* diamond cubic silicon, carbon–platinum defect pair (C$_{Si}$–Pt$_{Si}$), charge -1, spin 1/2, about Cs symmetry, nucleus: Pt with 1 C at 2.19 Å and 3 Si at 2.34 to 2.40 Å, part of the defect and with the most spin: HSE06 (remark: transition-metal guests' couplings missed their lab check; much of the isotropic part may be the PAW potential's error; the orbital term is left out, and may be large) isotropic ¹⁹⁵Pt hyperfine coupling a -288 MHz